Calculations on hexagonal Ni$_2$In (pressurized to 16 GPa) with GGA-PBE yield a volumetric change of -9.036 %.
Calculations on wurtzite CdSe in P63mc (at 2 GPa) with LDA yield a volumetric change of -3.141 %.
Calculations on Ca1 O6 Sn2 Sr1 in P4/mmm, No. 123 (pressurized to 8 GPa) with GGA-PBEsol yield a volumetric change of -4.418 %.
Calculations on ZrNb3N4 in R-3m (at 2 GPa) with GGA-PBE yield a volumetric change of -0.674 %.
With GGA-PBEsol, we obtain for Ge1 Si3 in P3m1, No. 156 (pressurized to 2 GPa) a volumetric change of -2.144 %.
Calculations on 1T-TiSe$_2$ (pressurized to 6 GPa) with r2SCAN+D3(BJ) yield a volumetric change of -10.73 %.
Calculations on Li2 O6 Sb1 Ta1 in P4/m, No. 83 (pressurized to 6 GPa) with GGA-PBE yield a volumetric change of -3.625 %.
Calculations on MgZn3O4 in P3m1 (at 12 GPa) with GGA-PBEsol yield a volumetric change of -7.103 %.
With r2SCAN+D3(BJ), we obtain for Ga6 In2 Se5 Te3 in P3m1, No. 156 (pressurized to 2 GPa) a volumetric change of -5.848 %.
With r²SCAN, we obtain for Pt2Pd3Ge2Sn3 in P3m1 (at 2 GPa) a volumetric change of -2.004 %.
Calculations on Na2La2SbCl5 in I4/mmm (at 8 GPa) with PBE+D3(BJ) yield a volumetric change of -19.94 %.
With r²SCAN, we obtain for Hf2 Mo3 N6 W1 in P3m1, No. 156 (pressurized to 3 GPa) a volumetric change of -0.911 %.
Calculations on Au1 O2 Sb1 in R$\bar{3}$m, No. 166 (pressurized to 10 GPa) with GGA-PBEsol yield a volumetric change of -8.356 %.
With r2SCAN+D3(BJ), we obtain for Ga2 In2 S1 Se3 in P3m1, No. 156 (pressurized to 0.5 GPa) a volumetric change of -1.703 %.
Calculations on PdAg4Cd2In in R-3m (at 3 GPa) with GGA-PBE yield a volumetric change of -3.283 %.
Calculations on Ag2 Na3 in P4/mmm, No. 123 (pressurized to 1 GPa) with GGA-PBEsol yield a volumetric change of -5.111 %.
With GGA-PBEsol, we obtain for wurtzite ZnO (pressurized to 2 GPa) a volumetric change of -1.309 %.
Calculations on C1 N2 Sr6 Te1 in P4/mmm, No. 123 (pressurized to 6 GPa) with GGA-PBEsol yield a volumetric change of -9.651 %.
Calculations on Sb2Te3 in R-3m (at 6 GPa) with PBE+D3(BJ) yield a volumetric change of -9.904 %.
Calculations on Mg2 O4 Si1 in I4/mmm, No. 139 (pressurized to 2.5 GPa) with GGA-PBE yield a volumetric change of -1.330 %.
With GGA-PBEsol, we obtain for TiZrO4 in R-3m (at 9 GPa) a volumetric change of -3.176 %.
With GGA-PBE, we obtain for In2Al2O3S3 in R3 (at 5 GPa) a volumetric change of -4.777 %.
Calculations on N5 Nb3 Ta1 V1 in R3m, No. 160 (pressurized to 6 GPa) with r²SCAN yield a volumetric change of -1.817 %.
Calculations on Al2 C1 O1 in P$\bar{6}$m2, No. 187 (pressurized to 3 GPa) with GGA-PBEsol yield a volumetric change of -1.617 %.